First-principles data

HSE06 on r2SCAN geometries run on amorphous InGaZnO4 of low density (5.24 g/cm³), Zn atom (bonded to 3 O; to 4 O without the defect; 1.60 Å from the defect) at an O vacancy holding one H (charge -1; as H on metal; the missing O was bonded to 1 In, 2 Ga and 1 Zn; nearest metals Zn at 1.6 Å, In at 2.0 Å, Ga at 2.3 Å, In at 3.2 Å and Ga at 3.4 Å) (remark: such values missed their lab check; a learned potential made the glass; it may ionize in a larger cell; metals trap two of the electrons, and in HSE06 such forms are almost never as stable as charge +1) finished: C_Q(⁶⁷Zn) = 17.8 MHz
scalar-relativistic ωB97M-V run on isolated neutral C–Re atom pair, lowest electronic state found, spin-unrestricted (remark: unlike r2SCAN's) finished: number of excess majority-spin electrons at a distance of 0.8 Å = 1
rev-vdW-DF2 run on CH₃CHC adsorbate on NiSi₂(111), Si-terminated (remark: this method missed its lab check) finished: energy of formation from CH₄(g) and H₂(g) = 3.29 eV
ωB97M(2) with measured sublimation enthalpies and rev-vdW-DF2's formation energy of the solid run on the reaction NiCp(NO)(g) + 4 SiHCl3(g) + 4 H2(g) → NiSi(s) + CpH(g) + 3 SiCl2(g) + 6 HCl(g) + NH3(g) + H2O(g) (remark: the same calculation in ωB97M-V missed its lab check) finished: ΔH_r at 298 K = 5.58 eV